| crystal | space group | system | method | remark | result |
|---|---|---|---|---|---|
| the reaction Ir(cod)(Cp)* → Ir(cyclo[CCHCHCHCH])(cod)* + H* on Ir(211) precovered with 7.7 CO per nm² | - | 1.82 nm² cell, cod: 1,5-cyclooctadiene | r2SCAN+rVV10//rev-vdW-DF2 | the same calculation in rev-vdW-DF2 missed its lab check on clean surfaces' barriers; the saddle has no imaginary mode on a rigid slab; the barrier may be too low, as DFT didn't follow the whole path | barrier height from the adsorbed reactant to the transition state 0.91 eV |
| gaseous CoCp(thf) | - | name: (cyclopentadienyl)(tetrahydrofuran)cobalt | G0W0@ωB97X-D3(BJ)//ωB97X-D3(BJ) | not checked against measurements | ionization energy of occupied level 25, counted from the highest, degenerate levels grouped 17.9 eV; ionization energy of occupied level 26, counted from the highest, degenerate levels grouped 20.6 eV; ionization energy of occupied level 27, counted from the highest, degenerate levels grouped 20.6 eV; ionization energy of occupied level 28, counted from the highest, degenerate levels grouped 21.3 eV; ionization energy of occupied level 29, counted from the highest, degenerate levels grouped 24.6 eV; ionization energy of occupied level 30, counted from the highest, degenerate levels grouped 25.8 eV |
| initially clean GaAs(110) after adsorption of 13.3 F atoms per nm² | - | reaction HF(g) → F(surface) + 1/2 H2(g), surface area of 1.35 nm² per cell | HSE06//r2SCAN+rVV10 | r2SCAN+rVV10 missed its lab check on metals; a rebuilt layer, which a real surface needn't reach | ΔE_r averaged over coverage from 0 to this value -0.44 eV |
| Co | P6₃/mmc | step along [0001] on the (10-10) surface, (3-1-20) vicinal slab, no reconstruction, step height 1 layer, terrace width 6.1 Å, short first interlayer spacing on the terrace, lowest-energy step-edge termination (PBEsol), minimum coordination number 7 at Co, mean for Co sites of coordination number 11 within 2.92 Å | PBEsol | - | outward displacement from the bulk position normal to the vicinal surface 0.04 Å; mean signed deviation of bond lengths from their bulk values -0.3 %; centre of the occupied d band (ε_d − E_F) -2.21 eV; site-resolved magnetic moment 1.60 μB |
| aqueous cleavage of the Si-N bond of Si(OSi(OH)3)(OH)2-NHSiH3 (a cluster model of nitride with silica on it) by water (helped by NH3) | - | 1 M etchant, 3 more waters treated explicitly, associative channel | B3LYP-D4/C-PCM | this method missed its lab check; ωB97M-V's Si-N barriers are far below those from measured etch rates | rise in G at 25 °C evaluated between the same two points as the ωB97M-V barrier 55.2 kJ/mol |
| rupture of the Si–H bond on acid (H₃O⁺) hydrolysis of Si(OH)₃-H in water | - | 1 M etchant, 3 more waters treated explicitly, associative channel | ωB97M-V/C-PCM//B3LYP-D4 | this method missed its lab check; in ωB97M-V/SMD it lies below a neighboring minimum, so is no barrier from that side; probably too high, as the hydronium must stay beside the bond | ΔG at 25 °C from the separated reactants to the first transition state (Si–O bond formation with hydrogen transfer) 62.5 kJ/mol |
| BH₂N(C(CH₃)(NCH(CH₃)₂))(CH(CH₃)₂)/Cu(111) adsorption system | - | - | r2SCAN+rVV10//rev-vdW-DF2 | the same calculation in rev-vdW-DF2 missed its lab check on binding energies; a lower, chelated state may have been missed | harmonic free energy of adsorption at 10 Pa and 200 °C -0.10 eV; harmonic free energy of adsorption at 10 Pa and 300 °C 0.21 eV |
| AlN (0001) face with adsorbed fluorine (F/top-layer Al atomic ratio = 0.75) | - | surface Al atom (bonded to 3 N, and to N of the adsorbate; 1.6 Å below the adsorbate-free surface's top heavy atom) beside intact adsorbed SiMe3(NMe2), adsorbed at an areal density of 1.00/nm² | r2SCAN+rVV10 | the slab has an unscreened polarization field; a bond of the surface opens | min. Al-N bond distance 1.90 Å; maximum Al–N bond length 1.92 Å; r(Al_surf–N_ads) 2.08 Å |
| amorphous In-Ga-Zn-O (In:Ga:Zn = 2:1:3) | - | O atom (bonded to 2 In, 1 Ga and 1 Zn; 3.44 Å from the defect) at interstitial H (charge +1; as a hydroxyl; nearest metals In at 2.5 Å, In at 2.6 Å, Ga at 2.6 Å, Zn at 2.7 Å and In at 2.7 Å) | r2SCAN | such values missed their lab check; a learned potential made the glass | nuclear quadrupole coupling constant C_Q of ¹⁷O 2.68 MHz; quadrupole asymmetry parameter η 0.76 |
| amorphous In-Zn oxide (In:Zn = 2:1) | - | In atom (bonded to 6 O; 3.69 Å from the defect) at interstitial H (charge -1; as H on metal; nearest metals Zn at 1.7 Å, In at 1.9 Å, Zn at 2.8 Å, Zn at 3.0 Å and Zn at 3.4 Å) | r2SCAN | such values missed their lab check, which had only other elements; a learned potential made the glass; usually not the lowest form at this charge; includes a lasting rearrangement of the glass | indium-115 quadrupolar coupling C_Q 176 MHz; quadrupole asymmetry parameter η 0.62 |
| gaseous WCl3Br2 | - | name: dibromotrichlorotungsten | binary-encounter-Bethe (BEB) theory on G0W0 levels//ωB97X-D3(BJ) | not checked against measurements | σ_max (total electron-impact ionization) 23.8 Å²; energy of the electron-impact ionisation cross-section maximum 66 eV |
| substitutional N on the O site plus added H near the a-SiO₂/a-InGaZnO₄ heterointerface (interface model 2) | - | 1.5 Å deep in a-InGaZnO₄, measured from interface 1 | HSE06 | one site in one model; the passivant doesn't stay bonded at the defect; this method missed its lab check | 14N isotropic hyperfine interaction at the main spin-bearing atom, charge state +5 45.1 MHz |
| Mo at the Σ3 (112)[1-10] symmetric tilt grain boundary in fcc Rh | - | substituting for Rh, 2.83 solute atoms per nm² | PBEsol + Landauer transport | the same calculation in r2SCAN missed its lab check on pure metals' clean boundaries; the solute hardly binds there; the solute's site lies off the boundary plane; may not be converged | solute contribution to the specific grain boundary resistance 0.066 fΩ m²; ASR (area-specific resistance) 0.451 fΩ m²; ⟨R⟩, average electron reflection probability 50.9 %; Landauer–Büttiker conductance per unit area 1.128 ×10¹⁵ S/m² |
| amorphous In-Ga-Zn-O (In:Ga:Zn = 2:1:2) | - | In atom (bonded to 6 O at 2.13 to 2.28 Å), defect-free, melt-quenched sample 6 | HSE06 on r2SCAN geometries | such values missed their lab check, which had only other elements; a learned potential made the glass | indium-115 quadrupolar coupling C_Q -107 MHz |
| 4H-SiC | P63mc | Mg on Si's site next to vanadium (V, which isn't a vacancy) on Si's site, in its lowest form at each charge | r2SCAN | not checked against measurements | minimum principal component of the elastic dipole tensor, charge state -2, Fermi level at the valence band maximum (positive for expansion) 11.2 eV; middle eigenvalue of the elastic dipole tensor, charge state -2, E_F at the valence band maximum (positive for lattice expansion) 17.7 eV; highest principal component of the elastic dipole tensor, P_max (charge state -2, Fermi level at the valence band maximum, positive for expansion of the host) 21.4 eV |
| bond cleavage in SiBrN(CH₃)₂* to yield N(CH₃)₂* and SiBr* on the Si-terminated HfSi(210) slab (bulk cell with b < c < a) | - | - | harmonic transition-state theory on r2SCAN+rVV10//rev-vdW-DF2 | the same calculation in rev-vdW-DF2 missed its lab check on barriers | log10 k_f(200 °C) in s⁻¹ 2.9; log10 k_f(300 °C) in s⁻¹ 4.7; log10 k_f(400 °C) in s⁻¹ 6.1; log10 k_b (s⁻¹ per site, unit coverages) at 300 °C 8.2 |